According to LAK on r2SCAN+rVV10 geometries, HfS2 (P-3m1) with Cl on 1.04% of the S sites (3.1×10²⁰ cm⁻³) (bulk layered crystal, periodic array of neutral dopants, at the undoped r2SCAN+rVV10 lattice, no spin-orbit coupling) (remark: not checked against measurements) has a no. of mobile electrons per dopant atom of 1. At the LAK on r2SCAN geometries level, W-doped Zn$_{2}$SnO$_{4}$ (P$_{4122}$) with 3.12% of the Zn sites substituted (7.7×10²⁰ cm⁻³) (neutral impurity under periodic boundary conditions, site surrounded by 6 O, site-symmetry group 2, cell held at the undoped r2SCAN lattice, without spin-orbit coupling) (remark: not checked against measurements; one dopant per cell can't show mixed charge states) shows a no. of mobile electrons per dopant atom of 1. According to TASK on r2SCAN geometries, ZnSe (F-43m) with I on 3.12% of the Se sites (6.9×10²⁰ cm⁻³) (periodic array of neutral dopants, at the undoped r2SCAN lattice, no spin-orbit coupling) (remark: not checked against measurements) has a no. of mobile electrons per dopant atom of 1. At the TASK on r2SCAN geometries level, AlAs (F-43m) with Se on 3.12% of the As sites (6.8×10²⁰ cm⁻³) (periodic array of neutral dopants, at the undoped r2SCAN lattice, no spin-orbit coupling) (remark: not checked against measurements) shows a no. of mobile electrons per dopant atom of 1. According to TASK on r2SCAN geometries, tungsten-doped TiO$_{2}$ in the anatase (I41/amd) structure (W on 6.25% of Ti sites, 1.8×10²¹ W atoms per cm³) (periodically repeated neutral dopants, lattice constants fixed at the undoped r2SCAN values, no SOC) (remark: not checked against measurements) has a no. of mobile electrons per dopant atom of 2. According to LAK on r2SCAN geometries, wurtzite CdS (P63mc) with Br on 1.39% of the S sites (2.8×10²⁰ cm⁻³) (periodic array of neutral dopants, at the undoped r2SCAN+rVV10 lattice, no spin-orbit coupling) (remark: not checked against measurements) has a no. of mobile electrons per dopant atom of 1. At the TASK on r2SCAN geometries level, InSb (F-43m) with Ge replacing 3.12% of the In atoms (4.5×10²⁰ cm⁻³) (neutral dopant repeated periodically, cell clamped at the dopant-free r2SCAN+rVV10 lattice, SO coupling ignored) (remark: not checked against measurements) shows a no. of mobile electrons per dopant atom of 1. According to DFT-r2SCAN, heavily I-doped ZnO (P6₃mc) at a doping level of 5.9×10²⁰ cm⁻³ (1.39% of O replaced) (periodically repeated neutral dopants, lattice constants fixed at the undoped r2SCAN values, no SOC) (remark: not checked against measurements) has a no. of mobile electrons per dopant atom of 1. According to TASK on r2SCAN geometries, arsenic-doped diamond (Fd-3m, 0.781% of C sites substituted, 1.4×10²¹ cm⁻³) (periodically repeated neutral dopants, lattice constants fixed at the undoped r2SCAN values, no SOC) (remark: not checked against measurements) has a no. of mobile electrons per dopant atom of 1. At the DFT-r2SCAN level, BAs (F-43m) with Se on 3.12% of the As sites (1.1×10²¹ cm⁻³) (periodic array of neutral dopants, at the undoped r2SCAN lattice, no spin-orbit coupling) (remark: not checked against measurements) shows a no. of mobile electrons per dopant atom of 1. At the HSE06 on r2SCAN geometries level, heavily Te-doped Si$_{3}$Ge (P-4m2) with 3.12% substitution on the Ge sublattice (3.8×10²⁰ cm⁻³) (ordered alloy, neutral dopants in a periodic supercell, undoped r2SCAN lattice parameters, without SOC) (remark: not checked against measurements) shows a no. of mobile electrons per dopant atom of 2 and a calculated E$_{C}$ − E$_{V}$ of the undoped host of 0.905 eV. According to HSE06 on r2SCAN geometries, CdTe (F-43m) with Br replacing 6.25% of the Te atoms (9.0×10²⁰ cm⁻³) (neutral dopant repeated periodically, cell clamped at the dopant-free r2SCAN+rVV10 lattice, SO coupling ignored) (remark: not checked against measurements) has a no. of mobile electrons per dopant atom of 1 and a calculated E$_{C}$ − E$_{V}$ of the undoped host of 1.541 eV. At the TASK on r2SCAN+rVV10 geometries level, 2H-MoTe$_{2}$ (space group P63/mmc) with I replacing 1% of the Te atoms (2.6×10²⁰ cm⁻³) (bulk layered compound, periodic impurities in the neutral charge state, lattice vectors from r2SCAN+rVV10 before doping, SOC off) (remark: not checked against measurements) shows a no. of mobile electrons per dopant atom of 1.